First-principles data

formula & space group & theory & r2SCAN spin Hall conductivity with spin polarization parallel to the spin current [ħ/e S/cm] & σ_SH (r2SCAN) [ħ/e S/cm] \\
\hline
Bi13Sb2 & C2/m & r2SCAN, intrinsic part, bands filled at 300 K & 91 & 878 \\
NbTe5 & Cmcm & r2SCAN, intrinsic part, bands filled at 300 K & 162 & 190 \\
Ta6O & Fddd & r2SCAN, intrinsic part, bands filled at 300 K & 108 & -652 \\
W5Mo & P-3m1 & r2SCAN, intrinsic part, bands filled at 300 K & 8 & -700 \\
TaW2 & I4/mmm & r2SCAN, intrinsic part, bands filled at 300 K & 13 & -683 \\
Ta4WSb3As & Cm & r2SCAN, intrinsic part, bands filled at 300 K & 297 & -607 \\
SrPtBi & P-6m2 & r2SCAN, intrinsic part, bands filled at 300 K & 493 & 187 \\
Sc4SbTe3 & I4/mmm & r2SCAN, intrinsic part, bands filled at 300 K & 24 & 0 \\
NiPt3Si4 & P21/m & r2SCAN, intrinsic part, bands filled at 300 K & 147 & 94 \\
Bi2Te & P-3m1 & r2SCAN, intrinsic part, bands filled at 300 K & 52 & 69 \\
CdBiSb & P1 & r2SCAN, intrinsic part, bands filled at 300 K & 453 & 417 \\